According to RPBE//rev-vdW-DF2, dissociation of adsorbed SiH3Cl into SiH2Cl* and H* on Si-terminated CoSi2(111) bearing 3.6 CO per nm² (supercell area of 1.12 nm²) (remark: DFT didn't follow the whole path) has an Ea of the reverse step, with the products adsorbed apart as the reference of 1.03 eV and an apparent activation energy relative to the gas-phase reactant of 1.06 eV.
According to DD-PBE0 on HSE06 geometries, the tantalum–nitrogen complex (Ta_{Hf}–N_{O}) in HfZrO4 (Pc) (polar orthorhombic phase, Hf and Zr in alternate (001) planes, charge -1, spin 1/2, on the O site with 2 Hf and 2 Zr at a mean 2.19 Å, about C1 symmetry, nucleus: N with 1 Ta at 2.03 Å, 2 Zr at 2.09 to 2.19 Å and 1 Hf at 2.21 Å, part of the defect, 2.03 Å from the atom with the most spin) has an a_iso(¹⁴N) of -2.14 MHz, a ¹⁴N dipolar HFCC A_dip (A∥ = A_iso + 2A_dip) of 1.05 MHz, a ¹⁴N nuclear quadrupole coupling constant of 0.86 MHz and a N↑ − N↓ in the atom's Voronoi cell of 0.018 electrons.
According to DFT (r2SCAN), an O atom (bonded to 3 Ga and 1 Zn; 2.63 Å from the defect) at interstitial H (charge -1; as a hydroxyl; nearest metals Ga at 2.4 Å, Ga at 2.7 Å, Ga at 2.7 Å, In at 2.7 Å and In at 2.8 Å) in amorphous 1:3:2 indium-gallium-zinc oxide (remark: such values missed their lab check; a learned potential made the glass; metals trap two of the electrons, and in HSE06 such forms are almost never as stable as charge +1) has a ¹⁷O QCC (C_Q) of -2.70 MHz and an electric field gradient asymmetry parameter of 0.56.
At the optB88-vdW//rev-vdW-DF2 level, the reaction Si2H6* → 2 SiH3* on Ru(10-15) precovered with 2.4 Me-amd per nm² (1.69 nm² cell, Me-amd: N,N'-dimethylacetamidinate) (remark: the same calculation in rev-vdW-DF2 missed its lab check on clean surfaces' barriers; an adsorbed state may be short-lived; the barrier may be far too high, as the path may not begin at the reactant's lowest pose; only an estimate, as no saddle converged) shows an Ea of the reverse step, with the products adsorbed apart as the reference of 1.29 eV.
According to DFT (PBEsol), the band of the bend of CH bonded to two C and two W (mixed with the bend of CH bonded to two C and three W; the 4th highest in wavenumber of 5 such; one mode per cell) at the reacting site after the step RuCp2 → Ru(C5H5)* + C5H5* on clean W(110) surface (1.1 nm² surface cell) (remark: not checked against measurements; the product may have lower forms) has an out-of-plane IR intensity per cell of 2.6 km/mol.
At the PBEsol on r2SCAN+rVV10 geometries level, a free-standing (001) film of 6 cation layers cut from polar orthorhombic (Pca21) Hf0.5Zr0.5O2 (polar axis c, Hf and Zr in alternate planes, 1×2 cell, with 2 × (OH⁻ added on the positive face and H⁺ added on the negative face), doped with 2 In for Hf and 1 O vacancy per 53 Å² cell, dopants in the middle layers) (remark: not checked against measurements; includes a rearrangement of a face) shows a ΔE_sol per In, C-type In2O3 → m-HfO2 of 0.204 eV per In.
At the r2SCAN+rVV10 level, the band of the O-H stretch of OH bonded to Si (one mode per cell) at the reacting site after the step O-SiMe3* + SiH2Cl2 → O-SiH2Cl* + SiMe3Cl (earlier: SiMe3(NMe2) binds at O-H and loses NMe2 as HNMe2) on Q³ α-cristobalite SiO2(101) surface (4.9 SiOH nm⁻²) (1.6 nm² surface cell) (remark: not checked against measurements; the product may have lower forms) shows an out-of-plane IR intensity per cell of 27 km/mol.
At the hybrid DFT (HSE06) level, Ge on Al's site next to Hf on Al's site in alpha-Al2O3 (R-3c) (charge -1, spin 1/2, about C3 symmetry, nucleus: O with 4 Al at 1.86 to 1.98 Å, 3.02 Å from the atom with the most spin, mean of 3 alike) shows a smallest-magnitude principal value of the ¹⁷O hyperfine tensor of -18.5 MHz, a ¹⁷O principal hyperfine coupling constant (middle by magnitude) of -18.6 MHz, a principal component of A(¹⁷O) with the largest absolute value of -26.3 MHz and a core spin-polarisation contribution to A_iso(¹⁷O) of 1.53 MHz.
According to DFT (r2SCAN), NbC (Fm-3m) (in shear on (110) along [1-10], other stresses relaxed) (remark: past the first instability in r2SCAN) has a lowest phonon frequency at 10.5% shear strain (small-supercell wavevectors, translational modes excluded, negative if imaginary) of -1.52 THz and a lowest phonon frequency at 17.5% shear strain (small-supercell wavevectors, translational modes excluded, negative if imaginary) of -5.56 THz.
At the LC-ωPBE-D3(BJ)/SMD//B3LYP-D4 with no outer waters level, the reaction [Ca(H2O)9]²⁺ + C2H4O7P2⁴⁻ = [Ca(C2H4O7P2)(H2O)5]²⁻ + 4 H2O in water (ligand, in any protonation state: 1-hydroxyethane-1,1-diphosphonate) (remark: the same calculation in ωB97M-V/SMD missed its lab check; the method's mean absolute error on like measurements is 10.4 log units) shows a log10 of the association constant at 25 °C of 27.1.
At the DFT (PBEsol) level, the band of the bend of GeH bonded to three Ge (6 modes per cell) at the reacting site before the step Ge-H* + MoO2Cl2 → Ge-MoO2Cl* + HCl on hydrogen-terminated germanium (100)-(2×1) with one hydrogen atom at each end of every dimer (1.3 nm² surface cell) (remark: not checked against measurements) shows an out-of-plane IR intensity per cell of 0.7 km/mol.
At the harmonic transition-state theory on RPBE//rev-vdW-DF2 level, the reaction SiH3N(CH3)2* → SiH2N(CH3)2* + H* on Si-terminated C54-TiSi2(111) precovered with 8.8 Br per nm² (1.36 nm² cell) (remark: the surface itself rearranges; an adsorbed state may be short-lived; it may split as it lands; the layer has a lower arrangement that the search missed; the search may have missed a lower arrangement of the layer; may include a further rebuilding of the surface; the layer is metastable; may be too fast, as any rise to the separated fragments isn't counted; the reactant is unbound in this method, so this means little) shows a decadic logarithm of the forward rate coefficient in s⁻¹ at 200 °C of -7.1, a decadic logarithm of the forward rate coefficient in s⁻¹ at 300 °C of -3.8 and a decadic logarithm of the forward rate coefficient in s⁻¹ at 400 °C of -1.5.
According to DFT (r2SCAN), a substitutional fluorine impurity (F_O) in an amorphous oxide of Ga and Zn in the atomic ratio 2:1 (O position with first-shell Ga at 1.84, 1.88 Å and Zn at 1.96 Å in the undefected host, EF at the CB minimum, (1/2)F2 and (1/2)O2 as energy references) (remark: a learned potential made the glass; not checked against measurements; one site in one model; includes a lasting rearrangement of the glass) has a formation energy at charge +1 of -0.72 eV.
At the r2SCAN+rVV10//rev-vdW-DF2 level, Si2H6* dissociating to SiH3SiH2* + H* on Ni/Si-terminated NiSi(111) at 1.9 Me-amd/nm² (1.54 nm² cell, Me-amd: N,N'-dimethylacetamidinate) (remark: the same calculation in rev-vdW-DF2 missed its lab check on clean surfaces' barriers; the layer rearranges into a higher form than its reference, and a lower one may exist; the search may have missed a lower arrangement of the layer; getting through the layer probably has a higher barrier; it binds differently on the clean surface; the clean surface's cell may differ in width; the clean surface's value is doubtful) shows a transition-state energy relative to that on the clean surface, both referenced to the gas phase of 0.23 eV.
According to LAK on r2SCAN geometries, an In atom (neighbours O at 2.05, 2.06, 2.17 and 2.24 Å; nearest metal Zn at 3.00 Å; 4.99 Å from the defect) at an O vacancy with one H 3.9 Å away (charge 0; as H on metal; the missing O was bonded to 1 In, 2 Ga and 1 Zn; the metals nearest to the vacant site are In at 2.0 Å, Zn at 2.3 Å, Zn at 2.4 Å, In at 2.6 Å and Zn at 3.5 Å) in a-InGaZnO4 (low density, 5.24 g/cc) (remark: a learned potential made the glass; it may ionize in a larger cell; this form is never the stable one in HSE06) has a s-orbital spin population in the atom's PAW sphere of 0.008 electrons, a l = 1 projected spin population in the atom's PAW augmentation sphere of 0.002 electrons and a nd↑ − nd↓ in the atom's PAW sphere of 0.000 electrons.
According to PBE0-D3(BJ)//ωB97X-D3(BJ), the gas-phase protolysis Pt(acac)2 + (CH3)2NNH2 → Pt(CH3N(CH3)NH)(acac) + Hacac (Hacac: acetylacetone (enol), acac: acetylacetonate) (remark: the same calculation in ωB97M-V missed its lab check on transition metals' reaction enthalpies) has an enthalpy of reaction at 298 K of 51.7 kJ/mol.
At the PBEsol on r2SCAN geometries level, vanadium diffusion via vacancies in TaSi2 (P6_222) (on the Ta sublattice, in a pair with one Ta vacancy) (remark: not checked against measurements) shows a solute–vacancy binding enthalpy at 0 K (positive when the pair is bound) of 0.08 eV.
At the binary-encounter-Bethe (BEB) theory on G0W0 levels//ωB97X-D3(BJ) level, gaseous Rh(MeCp)(C2H4) (name: (ethylene)(methylcyclopentadienyl)rhodium) (remark: not checked against measurements) shows a total electron impact ionisation cross-section at 50 eV of 28.0 Å², a total electron impact ionisation cross-section at 70 eV of 29.1 Å², a total electron impact ionisation cross-section at 100 eV of 28.1 Å², a total electron impact ionisation cross-section at 200 eV of 22.2 Å², a total electron impact ionisation cross-section at 500 eV of 13.0 Å² and a total electron impact ionisation cross-section at 1000 eV of 7.88 Å².
According to hybrid DFT (HSE06), interstitial C near the SiO2 interfaces with the +c and −c polar faces of 4H-SiC (interface model 3) (5.4 Å into the 4H-SiC from interface 2, the C face, (000-1), of 4H-SiC against SiO2, bonded to 1 C + 2 Si at charge +2, bonded to 4 Si at charge -2, Fermi level at the VBM of 4H-SiC, against graphite) (remark: one site in one model; the defect moves or rebonds away from this site; its depth differs with its charge; not checked against measurements) has a formation energy of the defect with charge q = -2 of 12.12 eV.
At the DFT (r2SCAN) level, LiF (Fm-3m) (under uniaxial tension along [110], all other stress components relaxed) shows a minimum eigenvalue of the acoustic tensor at 10% tensile strain of 16.5 GPa and a minimum eigenvalue of the acoustic tensor at 12.5% tensile strain of 10.0 GPa.
At the PBEsol on r2SCAN geometries level, tantalum diffusion via vacancies in Nb2N (P-31m) (on the Nb sublattice, in a pair with one Nb vacancy) (remark: not checked against measurements; activation energies built on it missed their lab check) shows a barrier to migration parallel to the (001) plane of 3.50 eV, an upper limit on the migration energy for diffusion in all three dimensions of 4.15 eV and an E_saddle,max (solute hops) − E_min (solute–vacancy pair) of 3.50 eV.
At the rev-vdW-DF2 level, an ordered monolayer of C6H6O (R-OH → RO* + ½ H2, R = phenyl) on bare Au(111) surface (Γ = 3.43 molecules nm⁻², 1/cell) (remark: this kind of calculation missed its lab check; without the herringbone reconstruction) shows a height of the monolayer's topmost atom above that of the uncoated surface, excluding hydrogen atoms of 4.0 angstrom.
According to r2SCAN with HSE06 band edges, rhenium substituting for tantalum in anosovite-type Ta3N5 (site 8f (6 × N, mean bond length 2.09 Å)) (remark: spin-orbit coupling matters here, and is left out; less sure for a partly filled d or f shell) has a (2+/+) defect level above the top of the valence band of 1.38 eV, a (2+/+) defect level below the bottom of the conduction band of 0.89 eV, a (+/0) defect level above the top of the valence band of 1.67 eV and a (+/0) defect level below the bottom of the conduction band of 0.60 eV.
According to binary-encounter-Bethe (BEB) theory on G0W0 levels//ωB97X-D3(BJ), gaseous NF2Br (name: bromodifluoroamine) (remark: not checked against measurements) has a total electron impact ionisation cross-section at 12 eV of 0.0328 Å², a total electron impact ionisation cross-section at 15 eV of 0.716 Å², a total electron impact ionisation cross-section at 20 eV of 2.07 Å², a total electron impact ionisation cross-section at 30 eV of 4.45 Å², a total electron impact ionisation cross-section at 50 eV of 6.77 Å² and a total electron impact ionisation cross-section at 70 eV of 7.55 Å².
According to DFT (PBEsol), the band of the antisymmetric N-H stretch of NH2 bonded to Si (one mode per cell) at the reacting site after the step N-HfCl(NH2)2* + NH3 → N-Hf(NH2)3* + HCl (earlier: HfCl4 binds at N-H and loses Cl as HCl, then NH3 replaces the grafted group's Cl with NH2, releasing HCl (twice)) on (0001) surface of β-Si3N4 bearing 6.0 NH2 and 6.0 NH per square nanometer (1.5 nm² surface cell) (remark: the product may have lower forms) has an average length of the stretching bonds of 1.023 angstrom.
According to HSE06 on r2SCAN geometries, an In atom (with a share of the trapped electrons; neighbours O at 2.20, 2.20, 2.25 and 2.30 Å; nearest metal Zn at 2.60 Å; 1.84 Å from the defect) at an O vacancy (charge 0; the missing O was bonded to 1 In and 2 Zn; nearest metals Zn at 1.7 Å, In at 1.8 Å, Zn at 2.4 Å, In at 3.5 Å and In at 3.5 Å) in amorphous In-Zn oxide (In:Zn = 2:1) (remark: such values missed their lab check, which had only other elements; a learned potential made the glass; includes a lasting rearrangement of the glass) has a QCC C_Q for In-115 of -259 MHz and an electric field gradient asymmetry parameter of 0.76.
At the LC-ωPBE-D3(BJ)/SMD//B3LYP-D4 with no outer waters level, the aqueous equilibrium [Pt(H2O)4]²⁺ + Br⁻ ⇌ [PtBr(H2O)3]⁺ + H2O (remark: the same calculation in ωB97M-V/SMD missed its lab check; the method's mean absolute error on like measurements is 10.4 log units) shows a log10 of the association constant at 25 °C of 16.1.
At the PBEsol + defect scattering theory level, interstitial Cl in Cu2Al3 (P-3m1) (having pushed one Cu off its site) (remark: not checked against measurements; less reliable, as a host atom has left its site) shows an average residual resistivity per at.% over crystal directions, dilute limit of 29.7 μΩ cm per at.%.
At the HSE06 on r2SCAN geometries level, a Zn atom (bonded to 4 O; 3.83 Å from the defect) at interstitial H (charge -1; as H on metal; nearest metals In at 1.8 Å, In at 1.9 Å, Zn at 2.9 Å, Zn at 3.0 Å and Zn at 3.2 Å) in amorphous indium-zinc oxide (1:1 In:Zn) (remark: such values missed their lab check; a learned potential made the glass; usually not the lowest form at this charge) shows a ⁶⁷Zn quadrupole coupling C_Q (eQV_zz/h) of 27.0 MHz.
At the DD-PBE0 on HSE06 geometries level, the zinc–yttrium complex (Zn_{Al}–Y_{Al}) in wurtzite AlN (charge 0, spin 1/2, about Cs symmetry, nucleus: Al with 4 N at 1.85 to 1.89 Å, 1.87 Å from the atom with the most spin, mean of 2 alike) shows an e²qQ/h of ²⁷Al of -4.78 MHz and a N↑ − N↓ in the atom's Voronoi cell of -0.003 electrons.
According to DD-PBE0 on HSE06 geometries, vanadium substituting for silicon adjacent to a silicon-on-carbon antisite defect in 4H-SiC (P6_3mc) (4H polytype, charge +2, spin 1/2, on the hexagonal site of C and the hexagonal site of Si, about Cs symmetry, nucleus: C with 4 Si at 1.86 to 1.89 Å, 4.03 Å from the atom with the most spin) has an isotropic ¹³C hyperfine coupling constant of 5.43 MHz, a ¹³C anisotropic hyperfine parameter b (A∥ = a + 2b) of 0.96 MHz and a N↑ − N↓ in the atom's Voronoi cell of 0.008 electrons.
According to rev-vdW-DF2//r2SCAN+rVV10, HI adsorbed on bare monoclinic HfO2(-111) (coverage 0.76 per nm², reacted: split into I (on Hf) and H (on O), 1 I-H bond opened) (remark: not checked against measurements; other products may be lower) has an energy of reactive adsorption from the gas phase, negative for exothermic adsorption of -1.93 eV.